cubic Zn4SeS3 [P-43m, No. 215], Ca at the Zn position (CaZn), alloy with ordered site occupancies; r2SCAN with HSE06 band edges; single stable charge state of the dopant: 0.00 e
amorphous mixed oxide of indium, gallium and zinc in the atomic proportions 2:3:1, O atom (neighbours Ga at 1.84 Å (which has 4 O), In at 2.06 Å (6 O), Zn at 2.07 Å (5 O)), lower-energy rearrangement of defect-free quenched sample 5, with a broadening of 1 eV, photon energies calibrated to the peak measured for ZnO; LAK with a full core hole on r2SCAN geometries (remark: not checked against measurements; a learned potential made the glass); O K-edge XANES peak height (absolute cross section, peak 1 of 4): 0.98 Mb; cross section at the 2nd of 4 maxima in the O K-edge NEXAFS: 0.85 Mb; O K-edge NEXAFS cross section at the 3rd of 4 maxima: 0.45 Mb; O K-edge XAS intensity at the top of peak 4 of 4 (as a cross section): 0.50 Mb
alpha-quartz silica [P3_221, No. 154], complex formed by interstitial Li and C at the Si position (Li(i)–C(Si)), charge 0, spin 1/2, about C1 symmetry, nucleus: C with 3 O at 1.32 to 1.40 Å, part of the defect and with the most spin; r2SCAN on HSE06 geometries; N↑ − N↓ in the atom's Voronoi cell: 0.677 electrons
the reactant complex of the gas-phase protolysis TaBr4F + HF → TaBr3F2 + HBr, singlet; ωB97X-D3(BJ); relative entropy at 298 K and 1 bar (vs. separated reactants): -120.0 J/(mol K); sum of Hirshfeld charges on the atoms of the first reactant: -0.12 e
amorphous In-Ga mixed oxide with a molar In-to-Ga ratio of 2:1, Ga atom (bonded to 4 O; 3.96 Å from the defect) at an O vacancy (charge 0; the missing O was bonded to 4 In; nearest metals In at 1.8 Å, In at 1.9 Å, In at 2.4 Å, In at 2.5 Å and Ga at 3.5 Å); r2SCAN (remark: not checked against measurements; a learned potential made the glass; with the core hole its sign may differ); Ga 1s XPS binding energy shift (initial-state approximation) referenced to the mean of all Ga sites in the defect-free film: 0.12 eV; change in the atom's initial-state Ga 1s binding energy on introducing the defect: 0.01 eV
free-standing (211) slab of antipolar orthorhombic (Pbca) HfO2 with 5 cation layers, indexed in a 10.0 × 5.2 × 5.0 Å basis, double-sided HF adsorption, 3 per side per 89 Å² cell; LDA on r2SCAN+rVV10 geometries (remark: not checked against measurements; sensitive to the arrangement of H); size of the vacuum-level shift from one face to the other: 0.00 eV
amorphous Ga-Zn oxide (Ga:Zn = 1:2), Zn atom (neighbours O at 1.96, 1.99, 2.04 and 2.17 Å; nearest metal Zn at 3.00 Å; 2.27 Å from the defect) at interstitial H (charge +1; as a hydroxyl; nearest metals Zn at 2.3 Å, Zn at 2.5 Å, Ga at 2.6 Å, Zn at 2.8 Å and Zn at 2.9 Å); r2SCAN ΔSCF (remark: not checked against measurements; a learned potential made the glass; without the cell's charged background, about 0.2 eV higher per unit of positive charge); EB(Zn 2p) − ⟨EB(Zn 2p, defect-free film)⟩: 0.15 eV
amorphous mixed oxide of indium, gallium and zinc in the atomic proportions 3:2:1, In atom (bonded to 6 O at 2.12 to 2.23 Å), pristine, quenched model 4; LAK on r2SCAN geometries (remark: such values missed their lab check, which had only other elements; a learned potential made the glass); nuclear quadrupole interaction constant C_Q(¹¹⁵In): 151 MHz
Ag substituting for Al at the Σ3 (111)[1-10] symmetric tilt grain boundary in CsCl-type NiAl, 1.76 solutes per nm² of boundary; RPBE (remark: not checked against measurements); energy of segregation from the same kind of site in bulk NiAl to the most stable site (negative if bound): -0.35 eV
SiCl2 adsorbate on Si-terminated Mo3Si(110) bearing 4.4 Cl atoms nm⁻², supercell area of 1.35 nm²; r2SCAN+rVV10//rev-vdW-DF2 (remark: the same calculation in rev-vdW-DF2 missed its lab check on clean surfaces); Ead (negative = bound): -2.90 eV; adsorption energy relative to that on the clean surface (positive = destabilized): -0.23 eV
TaF5* → TaF4* + F* over Al-terminated Al3Ta(110) in the presence of 2.9 C2H5 per nm², supercell area of 1.4 nm²; harmonic transition-state theory on r2SCAN+rVV10//rev-vdW-DF2 (remark: the same calculation in rev-vdW-DF2 missed its lab check on clean surfaces' barriers); log10(k1/s⁻¹), forward step, T = 200 °C: 11.7; log10(k1/s⁻¹), forward step, T = 300 °C: 11.9; log10(k1/s⁻¹), forward step, T = 400 °C: 12.0; log₁₀(k_−1/s⁻¹), reverse step, per site with θ = 1 for each reacting adsorbate, T = 300 °C: 10.9; log₁₀ of the reaction probability per gas-surface collision at 300 °C, without blocking by the layer: 0.0
bare Ge(100) p(2×2) surface with tilted dimers, C atom (bonded to 2 H, C and Ga; C-C 1.53 Å, C-Ga 1.98 Å; one of 2 alike) of intact adsorbed GaEt3, θ = 0.78 nm⁻²; r2SCAN ΔSCF on r2SCAN+rVV10 geometries (remark: its lab check passed, but had no case like this; at best metastable, as a reacted form is lower); EB(C 1s) (adsorbate-free surface E_vac = 0, calibrated to one experimental line): 288.09 eV
LaAlO3 glass, reaction Al-O + CH3OH → Al-OCH3 + H-O of one molecule with one Al-O bond, at one 1.72 Å bond picked for a low transition state, with the attacked Al bonded to 4 O, and the leaving O to 1 Al and 2 La at angles of 103° and 143° to the bond, with the molecule beside it, before it reacts; r2SCAN+rVV10 (remark: a learned potential made the glass; other bonds change too); distance between the attacked Al and the leaving O: 1.74 angstrom; separation between the Al under attack and the incoming molecule's O: 3.10 angstrom; O(molecule)–H(transferred) distance: 1.01 angstrom; distance d(O–H) between the leaving and transferred atoms: 1.60 angstrom
Ga2O3 glass, reaction Ga-O + HF → Ga-F + H-O of one molecule with one Ga-O bond, for one 1.84 Å Ga–O bond chosen for its low-energy transition state, attacked Ga coordinated by 4 O, leaving O by 3 Ga, Ga–O–Ga angles 94° and 118° to that bond; transition-state theory on r2SCAN+rVV10 (remark: not checked against measurements; a learned potential made the glass; the search is unsure in glasses with a metal; the attacked bond doesn't fully break; no tunnelling or back reaction); base-10 logarithm of the unimolecular rate constant in s⁻¹ for reaction of the pre-reactive complex at 400 °C: 12.0; base-10 logarithm of the per-bond reaction rate in s⁻¹ under equilibrium with the gas phase (p = 1 bar, T = 400 °C): 8.5; base-10 logarithm of the unimolecular rate constant in s⁻¹ for reaction of the pre-reactive complex at 900 °C: 12.3; base-10 logarithm of the per-bond reaction rate in s⁻¹ under equilibrium with the gas phase (p = 1 bar, T = 900 °C): 7.2
hexagonal titanium disilicide (TiSi2) [P6_222, No. 180], C40 crystal, shear plane (0001), shear direction [-12-10], cell otherwise free to relax; PBEsol; true shear stress at a shear strain of 21%: 14.1 GPa; true shear stress at a shear strain of 24.5%: 16.2 GPa
cubic tantalum carbide (TaC) [Fm-3m, No. 225], solute Y atoms, element-rich limits at μi = μi(pure element) or where a vacancy formation energy reaches zero, other compounds neglected; optB86b-vdW on r2SCAN geometries (remark: the same calculation in r2SCAN missed its lab check); Q (V_Ta mechanism, equilibrium, Ta-rich, from the most stable site): 8.57 eV; equilibrium activation energy for diffusion by the Ta vacancy mechanism, relative to its most stable site (C-rich limit): 7.98 eV